Computed values

compound, symmetry, theory, result
rhombohedral CeSc₃Ru₃, "R3m, rhombohedral", r2SCAN, 5d-projected electron count per Ce site in the occupied bands 2.9; mean energy of the filled cerium 5d states measured from the Fermi level -2.77 eV; 4f-projected electron count per Ce site in the occupied bands 1.1; mean energy of the filled cerium 4f states measured from the Fermi level -1.65 eV; 3d-projected electron count per Sc site in the occupied bands 1.7; mean energy of the filled scandium 3d states measured from the Fermi level -2.03 eV
monoclinic Na₄Ca₂TiAs₄, "Cc, monoclinic", r2SCAN+rVV10, 3d-projected electron count per Ti site in the occupied bands 2.8; DOS-weighted average of E − E_VBM over occupied Ti 3d states -1.37 eV; 4s-projected electron count per As site in the occupied bands 1.7; DOS-weighted average of E − E_VBM over occupied As 4s states -9.40 eV; 4p-projected electron count per As site in the occupied bands 4.6; DOS-weighted average of E − E_VBM over occupied As 4p states -1.28 eV